1. TiN(001)/a-HfO₂/TiN(001) (+5.2 O/nm²), Ti atom (bonded to 1 F at 1.92 Å and 5 N at 2.08 to 2.17 Å; bonded to the added F; in the electrode's outer plane) at F on O's site (1.9 Å into the amorphous HfO2 from the electrode's outer plane) in a stack: LAK ΔSCF on r2SCAN geometries (remark: atoms' shifts narrowly missed their lab check; one small model of the interface; the stack has a lower, rebuilt form) BE(Ti 2p3/2) from the Fermi level after calibration against a single measured line 455.89 eV, Ti 2p XPS peak shift on the binding-energy scale, measured from the mean position inside the defect-free electrode 0.96 eV
2. initially bare amorphous InGaZnO4, after adsorbing 1.7 HF per nm², 1.16 nm² cell: r2SCAN+rVV10 (remark: a rebuilt layer, which a real surface needn't reach; from a provisional projection; one patch of a glass that a learned potential made) baseline mean ICOHP per surviving In–O back bond, prior to modification, surface In that goes on to bond 1 added F -4.69 eV, ICOHP_avg,after of retained In–O back bonds for surface In coordinated by 1 added F -4.30 eV
3. otherwise H-terminated Si(001)-2×1, band of the rock of SiH2 bonded to Ge and Si (mixed with the rock of SiH3 bonded to Si; motion of the slab's own bonds; one mode per cell) at the reacting site after the step Si2H6(g) → Si2H5* + H* (at the two atoms of one dimer (bare Si and bare Ge)), lateral cell size 2.4 nm²: r2SCAN+rVV10 (remark: not checked against measurements; this method's intensities are noisy on Si and Ge, and weak ones by twofold or more; the product may have lower forms; less sure, as it couples to atoms that were held) surface-normal component of the infrared intensity per cell 3.1 km/mol
4. aqueous cleavage of the Zn-O bond of Zn(OH)(H2O)2-OZn(OH)(H2O)2 (a cluster model of an oxide of In, Ga, Zn or Sn, such as IGZO or ITO) by NH2OH (by its O), 3 extra explicit H2O, [etchant] = 1 M, incoming ligand coordinates to the metal first: PBE0-D3(BJ)/SMD//B3LYP-D4 (remark: this method missed its lab check; includes the metal's uptake of water; the metal may hold too few waters; forms with a further bridge, which can be much lower, were left out) relative Gibbs energy of the pre-reactive complex (25 °C, separated reactants as zero) -16.4 kJ mol⁻¹, Gibbs free energy of the first transition state (Zn-O bond formation) relative to the separated reactants at 25 °C 8.2 kJ mol⁻¹, relative Gibbs energy ΔG of the intermediate (bond uncleaved, incoming non-water group bound to the metal, 25 °C, separated reactants as zero) -19.1 kJ mol⁻¹, G(TS2) − G(separated reactants) for the Zn–O bond-breaking step at 25 °C 23.8 kJ mol⁻¹, Gibbs free energy of the product complex relative to the separated reactants at 25 °C 3.9 kJ mol⁻¹